DFT results

crystal & space group & method & result & measured \\
\hline
cubic Pd$_2$Sc$_2$O$_7$ & Fd$\bar{3}$m, no. 227 & r2SCAN shifted to the HSE06 gap & long-wavelength refractive index 2.70; ε$_∞$ 7.30; refractive index n (λ = 589 nm) 2.93; reciprocal dispersive power 9.1; direct optical absorption onset E$_{onset}$ at 1 μm⁻¹ 3.08 eV; calculated absorption threshold measured from the band-gap energy 0.01 eV & - \\
orthorhombic Ba$_2$TaAs$_3$ & Cmce, no. 64 & r2SCAN+rVV10 shifted to the HSE06 gap & long-wavelength refractive index 3.44; ε$_∞$ 11.8; refractive index n (λ = 589 nm) 3.53; zero-frequency electronic birefringence Δn(0) 0.721; refractive-index anisotropy at 589 nm 1.226; direct optical absorption onset E$_{onset}$ at 1 μm⁻¹ 0.68 eV & - \\
trigonal FeAu$_2$CrS$_4$ & P$\bar{3}$m1, no. 164 & r2SCAN shifted to the HSE06 gap & long-wavelength refractive index 3.19; ε$_∞$ 10.2; refractive index n (λ = 589 nm) 3.75; zero-frequency electronic birefringence Δn(0) 0.102; refractive-index anisotropy at 589 nm 0.438; direct optical absorption onset E$_{onset}$ at 1 μm⁻¹ 1.54 eV & - \\
BeIBr & Ima2 & r2SCAN+rVV10 shifted to the HSE06 gap & long-wavelength refractive index 1.87; ε$_∞$ 3.52; refractive index n (λ = 589 nm) 1.91; zero-frequency electronic birefringence Δn(0) 0.048; refractive-index anisotropy at 589 nm 0.051; reciprocal dispersive power 33 & - \\
tetragonal Hg$_2$Cd$_2$ZnTe$_5$ & I$\bar{4}$m2, no. 119 & r2SCAN shifted to the HSE06 gap+SOC & long-wavelength refractive index 3.09; ε$_∞$ 9.58; refractive index n (λ = 589 nm) 3.30; zero-frequency electronic birefringence Δn(0) 0.040; refractive-index anisotropy at 589 nm 0.156; direct optical absorption onset E$_{onset}$ at 1 μm⁻¹ 0.63 eV & - \\
trigonal Na$_3$LiZn$_2$H$_8$ & P$\bar{3}$m1, no. 164 & r2SCAN shifted to the HSE06 gap & long-wavelength refractive index 1.82; ε$_∞$ 3.32; refractive index n (λ = 589 nm) 1.87; zero-frequency electronic birefringence Δn(0) 0.017; refractive-index anisotropy at 589 nm 0.020; reciprocal dispersive power 22 & - \\
monoclinic RbCaMnBr$_5$ & C2/c, no. 15 & r2SCAN+U+rVV10 shifted to the HSE06 gap & long-wavelength refractive index 1.72; ε$_∞$ 2.96; refractive index n (λ = 589 nm) 1.75; zero-frequency electronic birefringence Δn(0) 0.025; refractive-index anisotropy at 589 nm 0.028; reciprocal dispersive power 33 & - \\
rhombohedral PbCdO$_3$ & R$\bar{3}$, no. 148 & r2SCAN shifted to the HSE06 gap & long-wavelength refractive index 2.34; ε$_∞$ 5.46; refractive index n (λ = 589 nm) 2.64; zero-frequency electronic birefringence Δn(0) 0.074; refractive-index anisotropy at 589 nm 0.155; direct optical absorption onset E$_{onset}$ at 1 μm⁻¹ 1.73 eV & - \\
tetragonal Ga$_2$TeS$_2$ & I4$_1$md, no. 109 & r2SCAN+rVV10 shifted to the HSE06 gap & long-wavelength refractive index 2.49; ε$_∞$ 6.22; refractive index n (λ = 589 nm) 2.66; zero-frequency electronic birefringence Δn(0) 0.024; refractive-index anisotropy at 589 nm 0.018; reciprocal dispersive power 12 & - \\
chalcopyrite AgGaS2 & I-42d & r2SCAN shifted to the HSE06 gap & long-wavelength refractive index 2.43; ε$_∞$ 5.89; refractive index n (λ = 589 nm) 2.60; zero-frequency electronic birefringence Δn(0) 0.055; refractive-index anisotropy at 589 nm 0.032; direct optical absorption onset E$_{onset}$ at 1 μm⁻¹ 2.38 eV & refractive index 2.32 (chalcopyrite), electronic permittivity 5.7 (chalcopyrite), size of the birefringence 0.053 (single crystal, negative (ne < no)) \\
Al17O21N3 & P1 & r2SCAN shifted to the HSE06 gap & long-wavelength refractive index 1.74; ε$_∞$ 3.04; refractive index n (λ = 589 nm) 1.76; zero-frequency electronic birefringence Δn(0) 0.014; refractive-index anisotropy at 589 nm 0.014; reciprocal dispersive power 72 & - \\
orthorhombic Sr$_3$B$_2$N$_4$ & Immm, no. 71 & r2SCAN shifted to the HSE06 gap & long-wavelength refractive index 1.99; ε$_∞$ 3.96; refractive index n (λ = 589 nm) 2.05; zero-frequency electronic birefringence Δn(0) 0.261; refractive-index anisotropy at 589 nm 0.309; direct optical absorption onset E$_{onset}$ at 1 μm⁻¹ 3.09 eV & - \\
monoclinic LiMn(AsO$_4$)(CO$_3$) & P2$_1$, no. 4 & r2SCAN+U shifted to the HSE06 gap & long-wavelength refractive index 1.86; ε$_∞$ 3.47; refractive index n (λ = 589 nm) 1.94; zero-frequency electronic birefringence Δn(0) 0.193; refractive-index anisotropy at 589 nm 0.243; reciprocal dispersive power 13 & - \\
trigonal CsGeVCl$_6$ & P312, no. 149 & r2SCAN+U+rVV10 shifted to the HSE06 gap & long-wavelength refractive index 1.87; ε$_∞$ 3.48; refractive index n (λ = 589 nm) 1.68; zero-frequency electronic birefringence Δn(0) 0.145; refractive-index anisotropy at 589 nm 0.049; direct optical absorption onset E$_{onset}$ at 1 μm⁻¹ 1.97 eV & - \\
RbZnPuF6 & Imma & r2SCAN shifted to the HSE06 gap & long-wavelength refractive index 1.50; ε$_∞$ 2.24; refractive index n (λ = 589 nm) 1.51; zero-frequency electronic birefringence Δn(0) 0.021; refractive-index anisotropy at 589 nm 0.025; reciprocal dispersive power 71 & - \\
CoSiF6 & R-3 & r2SCAN+U shifted to the HSE06 gap & long-wavelength refractive index 1.44; ε$_∞$ 2.06; refractive index n (λ = 589 nm) 1.44; zero-frequency electronic birefringence Δn(0) 0.004; refractive-index anisotropy at 589 nm 0.004; reciprocal dispersive power 110 & - \\
CsRb2AgS2 & Pnnm & r2SCAN+rVV10 shifted to the HSE06 gap & long-wavelength refractive index 1.95; ε$_∞$ 3.81; refractive index n (λ = 589 nm) 2.04; zero-frequency electronic birefringence Δn(0) 0.151; refractive-index anisotropy at 589 nm 0.185; reciprocal dispersive power 15 & - \\
tetragonal CH$_3$NdO$_7$S & P4$_1$, no. 76 & r2SCAN+rVV10 shifted to the HSE06 gap & long-wavelength refractive index 1.66; ε$_∞$ 2.75; refractive index n (λ = 589 nm) 1.67; zero-frequency electronic birefringence Δn(0) 0.021; refractive-index anisotropy at 589 nm 0.023; reciprocal dispersive power 67 & - \\
BaCoTe2O8 & C2/m & r2SCAN+U shifted to the HSE06 gap & long-wavelength refractive index 1.88; ε$_∞$ 3.52; refractive index n (λ = 589 nm) 1.94; zero-frequency electronic birefringence Δn(0) 0.067; refractive-index anisotropy at 589 nm 0.084; direct optical absorption onset E$_{onset}$ at 1 μm⁻¹ 3.22 eV & - \\
CaSeF6 & R-3 & r2SCAN shifted to the HSE06 gap & long-wavelength refractive index 1.61; ε$_∞$ 2.60; refractive index n (λ = 589 nm) 1.64; zero-frequency electronic birefringence Δn(0) 0.008; refractive-index anisotropy at 589 nm 0.008; reciprocal dispersive power 33 & - \\
monoclinic LiMnInCl$_4$ & P2$_1$/m, no. 11 & r2SCAN+U+rVV10 shifted to the HSE06 gap & long-wavelength refractive index 1.92; ε$_∞$ 3.70; refractive index n (λ = 589 nm) 1.98; zero-frequency electronic birefringence Δn(0) 0.062; refractive-index anisotropy at 589 nm 0.071; reciprocal dispersive power 22 & - \\
CsNaLiBr3 & Cmcm & r2SCAN+rVV10 shifted to the HSE06 gap & long-wavelength refractive index 1.69; ε$_∞$ 2.85; refractive index n (λ = 589 nm) 1.71; zero-frequency electronic birefringence Δn(0) 0.002; refractive-index anisotropy at 589 nm 0.003; reciprocal dispersive power 39 & - \\
orthorhombic potassium tetrachlorostannate(II) & Cmmm, no. 65 & r2SCAN+rVV10 shifted to the HSE06 gap & long-wavelength refractive index 1.73; ε$_∞$ 3.01; refractive index n (λ = 589 nm) 1.78; zero-frequency electronic birefringence Δn(0) 0.043; refractive-index anisotropy at 589 nm 0.047; reciprocal dispersive power 20 & - \\
orthorhombic RbPb$_2$LaCl$_8$ & Pmmm, no. 47 & r2SCAN shifted to the HSE06 gap+SOC & long-wavelength refractive index 1.95; ε$_∞$ 3.82; refractive index n (λ = 589 nm) 2.02; zero-frequency electronic birefringence Δn(0) 0.012; refractive-index anisotropy at 589 nm 0.012; reciprocal dispersive power 20 & - \\
orthorhombic SrCuVO$_4$(OH) & P2$_1$2$_1$2$_1$, no. 19 & r2SCAN shifted to the HSE06 gap & long-wavelength refractive index 1.90; ε$_∞$ 3.63; refractive index n (λ = 589 nm) 1.94; zero-frequency electronic birefringence Δn(0) 0.056; refractive-index anisotropy at 589 nm 0.063; reciprocal dispersive power 33 & - \\
rhombohedral CaBiSc$_2$O$_6$ & R3, no. 146 & r2SCAN shifted to the HSE06 gap & long-wavelength refractive index 2.30; ε$_∞$ 5.31; refractive index n (λ = 589 nm) 2.49; zero-frequency electronic birefringence Δn(0) 0.090; refractive-index anisotropy at 589 nm 0.372; direct optical absorption onset E$_{onset}$ at 1 μm⁻¹ 1.36 eV & - \\
rhombohedral potassium stannate trihydrate & R$\bar{3}$, no. 148 & r2SCAN shifted to the HSE06 gap & long-wavelength refractive index 1.60; ε$_∞$ 2.55; refractive index n (λ = 589 nm) 1.61; zero-frequency electronic birefringence Δn(0) 0.005; refractive-index anisotropy at 589 nm 0.006; reciprocal dispersive power 61 & - \\
orthorhombic FrCdCmSe$_3$ & Cmcm, no. 63 & r2SCAN+rVV10 shifted to the HSE06 gap & long-wavelength refractive index 2.35; ε$_∞$ 5.54; refractive index n (λ = 589 nm) 2.51; zero-frequency electronic birefringence Δn(0) 0.122; refractive-index anisotropy at 589 nm 0.161; reciprocal dispersive power 10 & - \\
monoclinic CH$_3$NH$_3$SnCl$_3$ & Pm, no. 6 & r2SCAN+rVV10 shifted to the HSE06 gap & long-wavelength refractive index 1.95; ε$_∞$ 3.82; refractive index n (λ = 589 nm) 2.09; zero-frequency electronic birefringence Δn(0) 0.152; refractive-index anisotropy at 589 nm 0.227; reciprocal dispersive power 7.5 & - \\
trigonal Fr$_3$LaNb$_2$O$_8$ & P$\bar{3}$m1, no. 164 & r2SCAN shifted to the HSE06 gap & long-wavelength refractive index 1.83; ε$_∞$ 3.37; refractive index n (λ = 589 nm) 1.87; zero-frequency electronic birefringence Δn(0) 0.024; refractive-index anisotropy at 589 nm 0.025; reciprocal dispersive power 38 & - \\
monoclinic LiCrAmF$_6$ & P2$_1$/c, no. 14 & r2SCAN+U shifted to the HSE06 gap & long-wavelength refractive index 3.29; ε$_∞$ 10.8; refractive index n (λ = 589 nm) 1.23; zero-frequency electronic birefringence Δn(0) 2.149; refractive-index anisotropy at 589 nm 0.474; direct optical absorption onset E$_{onset}$ at 1 μm⁻¹ 0.47 eV & - \\
Cs2SnAs2S6 & P-3m1 & r2SCAN+rVV10 shifted to the HSE06 gap & long-wavelength refractive index 2.37; ε$_∞$ 5.63; refractive index n (λ = 589 nm) 2.75; zero-frequency electronic birefringence Δn(0) 0.307; refractive-index anisotropy at 589 nm 0.685; direct optical absorption onset E$_{onset}$ at 1 μm⁻¹ 2.09 eV & - \\